## hydroxylated rutile-phase SnO2(110) with 4.7 on-top OH and 4.7 bridging OH per square nanometre, O atom (in HO2; bonded to O, and to Sn of the surface; accepting an H bond from O) of the adsorbed product of the step OH* + H2O2 → OOH* + H2O, surface coverage 0.78 nm⁻²
HSE06 ΔSCF on r2SCAN+rVV10 geometries results
remark: not checked against measurements; the product may have lower forms
core-level O 1s binding-energy shift (relative to O bonded to H and O in gaseous H2O2): -3.52 eV

## amorphous HfO2 film on amorphous Al2O3, O atom (bonded to 1 H at 0.97 Å, 1 Al at 1.80 Å and 1 Hf at 2.15 Å; bonded to the added H; 0.5 Å into the amorphous HfO2 from the interface) at an O vacancy with added H (charge +3; 1.2 Å into the amorphous HfO2 from the interface) in a stack
PBEsol ΔSCF on HSE06 geometries results
remark: atoms' shifts narrowly missed their lab check; one small model of the interface; includes a wider rearrangement of the stack; atoms move off their sites; the passivant doesn't stay bonded at the defect
core-level O 1s binding-energy shift (relative to the same atom without the defect): 1.74 eV
initial-state part of the O 1s shift (relative to the same atom without the defect): 1.05 eV
final-state (screening) part of the O 1s shift (relative to the same atom without the defect): 0.69 eV

## hydroxylated α-Al2O3(0001), with 15.3 bridging OH per nm², O atom (bonded to C and Ti; accepting 2 H bonds from O; one of 4 alike) of intact adsorbed Ti(OMe)4, coverage 0.73 per nm²
PBEsol ΔSCF on r2SCAN+rVV10 geometries results
remark: not checked against measurements
core-level O 1s binding-energy shift (relative to O bonded to C and Ti in gaseous Ti(OMe)4): -0.82 eV

## non-crystalline HfO2 on top of a single WS2 monolayer, O atom (bonded to 2 Hf at 1.92 to 1.96 Å with an angle of 137°; 4.7 Å from the defect's centre; 6.6 Å into the amorphous HfO2 from the other interface) at an O vacancy (charge 0; 5.2 Å into the amorphous HfO2 from the interface) in a stack
r2SCAN ΔSCF on HSE06+D3(BJ) geometries results
remark: atoms' shifts narrowly missed their lab check; one small model of the interface
core-level O 1s binding-energy shift (relative to the mean line inside the amorphous HfO2 without the defect): -0.50 eV

## Al2O3/GaN(0001) stack, O atom (bonded to 3 Al at 1.77 to 1.99 Å; 2.5 Å from the defect's centre; 4.2 Å into the amorphous Al2O3 from the interface at the N face (000-1) of GaN) at interstitial H (charge -1; 4.2 Å into the amorphous Al2O3 from the interface at the Ga face (0001) of GaN) in a stack
r2SCAN ΔSCF on HSE06 geometries results
remark: atoms' shifts narrowly missed their lab check; one small model of the interface; the glass has partly ordered
core-level O 1s binding-energy shift (relative to the mean line inside the amorphous Al2O3 without the defect): -1.07 eV

## dried amorphous SiO2, with strained, exposed Si and 1.4 free OH per nm², O atom (bonded to S) of intact adsorbed MeSO3H, coverage 0.69 per nm²
HSE06 ΔSCF on r2SCAN+rVV10 geometries results
remark: not checked against measurements; one small patch, and a learned potential made the glass; the surface is metastable, as it has a lower form; at best metastable, as a reacted form is lower
core-level O 1s binding-energy shift (relative to O bonded to S in gaseous MeSO3H, 1.43 Å from its heavy neighbour): 0.52 eV

## amorphous In-Ga mixed oxide with a molar In-to-Ga ratio of 1:5, O atom (of a hydroxyl; neighbours Ga at 1.89 Å (which has 4 O), Ga at 1.90 Å (4 O); H at 1.018 Å; 1.02 Å from the defect) at interstitial H (charge +1; as a hydroxyl; nearest metals Ga at 2.3 Å, Ga at 2.5 Å, Ga at 2.6 Å, Ga at 3.0 Å and Ga at 3.2 Å)
HSE06 ΔSCF on r2SCAN geometries results
remark: a learned potential made the glass; without the cell's charged background, about 0.2 eV higher per unit of positive charge
core-level O 1s binding-energy shift (relative to its element's mean in the defect-free film): 1.38 eV

## SiO2/strained-Si0.75Ge0.25(110) (in-plane lattice constant of Si), O atom (bonded to 1 P at 1.59 Å and 1 Si at 1.60 Å with an angle of 159°; bonded to the added P; 3.9 Å into the amorphous SiO2 from the interface) at a Si dangling bond (backed by three O) with P in place of the Si (charge 0; 4.3 Å into the amorphous SiO2 from the interface) in a stack
PBEsol ΔSCF on HSE06 geometries results
remark: atoms' shifts narrowly missed their lab check; one small model of the interface
core-level O 1s binding-energy shift (relative to the mean line inside the amorphous SiO2 without the defect): -0.21 eV
initial-state part of the O 1s shift (relative to the mean line inside the amorphous SiO2 without the defect): 0.06 eV
final-state (screening) part of the O 1s shift (relative to the mean line inside the amorphous SiO2 without the defect): -0.27 eV

## amorphous In-Zn oxide (In:Zn = 5:1), O atom (neighbours Zn at 2.06 Å (which has 5 O), In at 2.07 Å (5 O), In at 2.13 Å (5 O), In at 2.52 Å (4 O); 3.06 Å from the defect) at an O vacancy holding one H (charge -1; as H on metal; the missing O was bonded to 4 In; nearest metals In at 1.9 Å, In at 2.0 Å, In at 2.3 Å, In at 2.9 Å and Zn at 3.7 Å)
r2SCAN ΔSCF results
remark: not checked against measurements; a learned potential made the glass; it may ionize in a larger cell; metals trap two of the electrons, and in HSE06 such forms are almost never as stable as charge +1; without the cell's charged background, about 0.2 eV higher per unit of positive charge
core-level O 1s binding-energy shift (relative to its element's mean in the defect-free film): -0.37 eV

## La2O3(0001) (hexagonal, hydroxylated, 10.0 OH/nm²), O atom (in CHO2; bonded to C; accepting an H bond from O) of reacted HCOOH (split into CHO2 (on La) and H (on O)), surface coverage 0.83 nm⁻²
r2SCAN ΔSCF on r2SCAN+rVV10 geometries results
remark: not checked against measurements; one of several forms of this termination; the surface is metastable, as it has a lower form; other products may be lower; a little less sure, as it converged slowly
core-level O 1s binding-energy shift (relative to O bonded to C in gaseous HCOOH): -3.73 eV
final-state (screening) part of the O 1s shift (relative to O bonded to C in gaseous HCOOH): -1.80 eV

## amorphous HfO2 on amorphous InGaZnO4, O atom (bonded to 2 Ga at 1.84 to 1.88 Å and 1 In at 2.07 Å; 4.5 Å from the defect's centre; 4.3 Å into the amorphous InGaZnO4 from the other interface) at an O vacancy (charge +2; 6.5 Å into the amorphous InGaZnO4 from the interface) in a stack
r2SCAN ΔSCF on HSE06 geometries results
remark: atoms' shifts narrowly missed their lab check; one small model of the interface
core-level O 1s binding-energy shift (relative to the same atom without the defect): 0.49 eV

## hydroxylated m-ZrO2(-111) slab with 4.5 bridge-bonded OH per nm² of surface, O atom (bonded to C and Hf; accepting an H bond from O; one of 2 alike) of intact adsorbed Hf(OMe)4, surface coverage 0.75 nm⁻²
PBEsol ΔSCF on r2SCAN+rVV10 geometries results
remark: not checked against measurements; a bond of the surface opens
core-level O 1s binding-energy shift (relative to O bonded to C and Hf in gaseous Hf(OMe)4): -1.18 eV

## amorphous Ga-Zn mixed oxide with a molar Ga-to-Zn ratio of 1:1, O atom (neighbours Zn at 1.89 Å (which has 3 O), Zn at 1.91 Å (3 O), Zn at 1.95 Å (4 O), Zn at 2.13 Å (4 O); 2.73 Å from the defect) at an O vacancy (charge +2; the missing O was bonded to 1 Ga and 2 Zn; nearest metals Ga at 2.3 Å, Zn at 2.4 Å, Zn at 2.9 Å, Ga at 2.9 Å and Ga at 3.1 Å)
LAK ΔSCF on r2SCAN geometries results
remark: not checked against measurements; a learned potential made the glass; without the cell's charged background, about 0.2 eV higher per unit of positive charge
core-level O 1s binding-energy shift (relative to its element's mean in the defect-free film): 0.08 eV

## amorphous Ga-Zn oxide (Ga:Zn = 1:5), O atom (neighbours Zn at 1.79 Å (which has 3 O), Zn at 1.91 Å (4 O), Zn at 1.91 Å (4 O); 3.02 Å from the defect) at an O vacancy (charge 0; the missing O was bonded to 1 Ga and 2 Zn; nearest metals Ga at 1.5 Å, Zn at 1.5 Å, Zn at 2.2 Å, Zn at 3.2 Å and Zn at 3.6 Å)
r2SCAN ΔSCF results
remark: not checked against measurements; a learned potential made the glass
core-level O 1s binding-energy shift (relative to its element's mean in the defect-free film): -0.46 eV

## Si4O5N2 film on the Si(001) substrate, O atom (bonded to 2 Si at 1.60 to 1.61 Å with an angle of 164°; 3.5 Å from the defect's centre; 0.6 Å into the amorphous Si4O5N2 from the interface) at a Si dangling bond (backed by three Si, a model of the Pb1 centre) with added SH (charge 0; 0.4 Å into the Si from the interface) in a stack
HSE06 ΔSCF results
remark: atoms' shifts narrowly missed their lab check; one small model of the interface
core-level O 1s binding-energy shift (relative to the mean line inside the amorphous Si4O5N2 without the defect): -0.56 eV

## amorphous ZrO2 film on amorphous Al2O3, O atom (bonded to 3 Zr at 2.09 to 2.21 Å; 2.5 Å from the defect's centre; 2.7 Å into the amorphous ZrO2 from the interface) at an O vacancy (charge -2; 4.2 Å into the amorphous ZrO2 from the interface) in a stack
PBEsol ΔSCF on HSE06 geometries results
remark: atoms' shifts narrowly missed their lab check; one small model of the interface
core-level O 1s binding-energy shift (relative to the same atom without the defect): -0.35 eV
initial-state part of the O 1s shift (relative to the same atom without the defect): -0.15 eV
final-state (screening) part of the O 1s shift (relative to the same atom without the defect): -0.20 eV